DFT results

| formula | symmetry | theory | size of the largest magnetic moment inside any iron atomic sphere [μ_B] | size of the largest magnetic moment inside any iridium atomic sphere [μ_B] |
|---|---|---|---|---|
| Fe1 Ir1 O4 | P2/c | HSE06 | 3.96 | 0.75 |